1. Mg$_{2}$BaSe$_{2}$S in Cmc2$_{1}$: r2SCAN, for one domain at 0 K size of the longitudinal piezoelectric coefficient d along c 43.8 pC/N
2. Na2ZrTeO6 in R-3: a symmetry test for piezoelectricity size of the longitudinal piezoelectric coefficient d along c 0.0 pC/N, largest coupling of a longitudinal thickness vibration 0.0 %, largest longitudinal piezoelectric strain coefficient 0.0 pC/N, largest longitudinal piezoelectric stress coefficient 0.00 C/m², largest transverse coefficient e31,f of a clamped film 0.00 C/m², largest longitudinal piezoelectric voltage coefficient 0 mV m/N
3. Li2CaSiO4 in Pc: PBEsol, for one domain at 0 K size of the longitudinal piezoelectric coefficient d along c 22.4 pC/N
4. Ta$_{2}$LaNaO$_{7}$ in I-4m2: r2SCAN, for one domain at 0 K size of the longitudinal piezoelectric coefficient d along c 0.0 pC/N
5. Zr$_{3}$GeO$_{8}$ in P-43m: r2SCAN, for one domain at 0 K size of the longitudinal piezoelectric coefficient d along c 0.0 pC/N
6. rhombohedral PZO in R3m: PBEsol, for one domain at 0 K size of the longitudinal piezoelectric coefficient d along c 4.8 pC/N
7. defect chalcopyrite cadmium thioaluminate in I-4: r2SCAN, for one domain at 0 K size of the longitudinal piezoelectric coefficient d along c 0.0 pC/N
8. Na3AsS3 in R3c: r2SCAN, for one domain at 0 K size of the longitudinal piezoelectric coefficient d along c 33.1 pC/N